* Cd2MgSTe2 (space group I-4m2): PET-OMAD-S (machine-learned potential) elastic constant C44 16.03 GPa, Poisson's ratio (Hill average) 0.368, longitudinal speed of sound in a polycrystal 3.511 km/s, transverse speed of sound in a polycrystal 1.605 km/s, elastic Debye temperature 172.4 K
* InBiTe2 (space group R-3m): PET-OMAD-S (machine-learned potential) elastic constant C44 35.10 GPa, Poisson's ratio (Hill average) 0.295, longitudinal speed of sound in a polycrystal 2.817 km/s, transverse speed of sound in a polycrystal 1.519 km/s, elastic Debye temperature 159.4 K
* AgPdSr2 (space group R3m): PET-MAD-S 1.6 (machine-learned potential) elastic constant C44 13.07 GPa, Poisson's ratio (Hill average) 0.319, longitudinal speed of sound in a polycrystal 3.317 km/s, transverse speed of sound in a polycrystal 1.710 km/s, elastic Debye temperature 173.6 K
* Sc2InAlN4 (space group P3m1): PET-OMAD-S (machine-learned potential) elastic constant C44 50.69 GPa, Poisson's ratio (Hill average) 0.355, longitudinal speed of sound in a polycrystal 6.842 km/s, transverse speed of sound in a polycrystal 3.239 km/s, elastic Debye temperature 455.7 K
* SnCd4Se5 (space group I4/mmm): PET-OMat-S (machine-learned potential) elastic constant C44 23.22 GPa, Poisson's ratio (Hill average) 0.288, longitudinal speed of sound in a polycrystal 3.732 km/s, transverse speed of sound in a polycrystal 2.035 km/s, elastic Debye temperature 232.7 K
* AgSrBa (space group I4mm): PET-MAD-S 1.6 (machine-learned potential) elastic constant C44 9.79 GPa, Poisson's ratio (Hill average) 0.264, longitudinal speed of sound in a polycrystal 2.728 km/s, transverse speed of sound in a polycrystal 1.544 km/s, elastic Debye temperature 149.0 K
* Zn2NiCo (space group P4/mmm): HSE06 elastic constant C44 101.9 GPa, largest spin moment on one atom 1.882 μB
* Ta2YSi2C (space group P4/mmm): SevenNet-l3i5 (machine-learned potential) elastic constant C44 17.84 GPa, Poisson's ratio (Hill average) 0.363, longitudinal speed of sound in a polycrystal 4.666 km/s, transverse speed of sound in a polycrystal 2.161 km/s, elastic Debye temperature 282.0 K
* ZrAuGa2 (space group P4/mmm): PET-MAD-S 1.6 (machine-learned potential) elastic constant C44 57.95 GPa, Poisson's ratio (Hill average) 0.297, longitudinal speed of sound in a polycrystal 3.988 km/s, transverse speed of sound in a polycrystal 2.144 km/s, elastic Debye temperature 274.9 K
* Hg3Mg3S4Se2 (space group P3m1): PET-OMAD-S+D3(BJ) (machine-learned potential) elastic constant C44 12.17 GPa, Poisson's ratio (Hill average) 0.395, longitudinal speed of sound in a polycrystal 3.692 km/s, transverse speed of sound in a polycrystal 1.539 km/s, elastic Debye temperature 179.2 K
* AlB4N5 (space group I-4): PET-OMAD-S (machine-learned potential) elastic constant C44 314.6 GPa, Poisson's ratio (Hill average) 0.186, Vickers hardness (empirical estimate) 38.33 GPa, longitudinal speed of sound in a polycrystal 13.73 km/s, transverse speed of sound in a polycrystal 8.528 km/s, elastic Debye temperature 1487 K
* LaInTe2 (space group R3m): PET-MAD-S 1.6 (machine-learned potential) elastic constant C44 11.80 GPa, Poisson's ratio (Hill average) 0.285, longitudinal speed of sound in a polycrystal 2.747 km/s, transverse speed of sound in a polycrystal 1.507 km/s, elastic Debye temperature 148.3 K
* PdScAs (space group F-43m): vdW-DF-cx elastic constant C44 55.15 GPa, Poisson's ratio (Hill average) 0.341, longitudinal speed of sound in a polycrystal 4.948 km/s, transverse speed of sound in a polycrystal 2.429 km/s, elastic Debye temperature 305.1 K
* AlCuMg (space group P-62m): PET-OMat-S (machine-learned potential) elastic constant C44 39.05 GPa, Poisson's ratio (Hill average) 0.319, longitudinal speed of sound in a polycrystal 5.514 km/s, transverse speed of sound in a polycrystal 2.842 km/s, elastic Debye temperature 372.8 K
* ordered ScAl0.5Ga0.5 (space group Fm-3m): HSE06 elastic constant C44 86.95 GPa, Poisson's ratio (Hill average) 0.275
* IrLiK2Br6 (space group P-3m1): PET-OMat-S (machine-learned potential) elastic constant C44 10.99 GPa, Poisson's ratio (Hill average) 0.196, longitudinal speed of sound in a polycrystal 2.421 km/s, transverse speed of sound in a polycrystal 1.488 km/s, elastic Debye temperature 153.9 K
* Au4Rb6BrCl (space group I4/mmm): MACE-MPA-0 (machine-learned potential) elastic constant C44 4.42 GPa, Poisson's ratio (Hill average) 0.263, longitudinal speed of sound in a polycrystal 1.962 km/s, transverse speed of sound in a polycrystal 1.113 km/s, elastic Debye temperature 112.1 K
* InBa2O4 (space group I4/mmm): PBEsol elastic constant C44 39.20 GPa, Poisson's ratio (Hill average) 0.300, longitudinal speed of sound in a polycrystal 4.848 km/s, transverse speed of sound in a polycrystal 2.593 km/s, elastic Debye temperature 338.2 K
* Ta2CuAl3 (space group R-3m): PBEsol elastic constant C44 127.5 GPa, Poisson's ratio (Hill average) 0.202, longitudinal speed of sound in a polycrystal 6.010 km/s, transverse speed of sound in a polycrystal 3.674 km/s, elastic Debye temperature 492.9 K
* TaZrLaO6 (space group P42nm): SevenNet-l3i5 (machine-learned potential) elastic constant C44 44.88 GPa, Poisson's ratio (Hill average) 0.338, longitudinal speed of sound in a polycrystal 6.280 km/s, transverse speed of sound in a polycrystal 3.106 km/s, elastic Debye temperature 428.2 K
* PdNi2Co (space group R-3m): PET-OMat-S (machine-learned potential) elastic constant C44 68.55 GPa, Poisson's ratio (Hill average) 0.305, longitudinal speed of sound in a polycrystal 5.554 km/s, transverse speed of sound in a polycrystal 2.941 km/s, elastic Debye temperature 426.4 K
* InZnIrBa (space group R3m): PET-OMAD-S (machine-learned potential) elastic constant C44 13.42 GPa, Poisson's ratio (Hill average) 0.367, longitudinal speed of sound in a polycrystal 3.015 km/s, transverse speed of sound in a polycrystal 1.384 km/s, elastic Debye temperature 158.3 K
* Li2Sr2SSeF2 (space group P4mm): SevenNet-l3i5 (machine-learned potential) elastic constant C44 29.02 GPa, Poisson's ratio (Hill average) 0.268, longitudinal speed of sound in a polycrystal 4.909 km/s, transverse speed of sound in a polycrystal 2.762 km/s, elastic Debye temperature 344.6 K
* In2BSb3 (space group I-4m2): PET-OMAD-S (machine-learned potential) elastic constant C44 27.66 GPa, Poisson's ratio (Hill average) 0.321, Vickers hardness (empirical estimate) 3.386 GPa, longitudinal speed of sound in a polycrystal 3.781 km/s, transverse speed of sound in a polycrystal 1.942 km/s, elastic Debye temperature 212.8 K